Calculated properties

Compound & Symmetry & Case & Functional & Remark & Defect formation energy [eV] \\
\hline
InGa2AlAs4 & Pmm2 & neutral As vacancy (next to 2 Al and 2 In), 32-atom cell, from the pure elements & DFT (r2SCAN) & - & 3.17 \\
SrPd4In & F-43m & neutral Pd antisite on the In site (PdIn), 24-atom cell, chemical potentials of the pure elements & BEEF-vdW & - & 1.09 \\
NaBaHgSb & F-43m & neutral Na antisite on the Ba site (NaBa), 32-atom cell, chemical potentials of the pure elements & MACE-MPA-0+D3(BJ) (machine-learned potential) & - & 1.15 \\
ScPdAg & Cmcm & neutral missing Ag atom (VAg), 36-atom cell, chemical potentials of the pure elements & MS-B86bl & doubtful: it includes the strain energy of another functional's geometry & 0.94 \\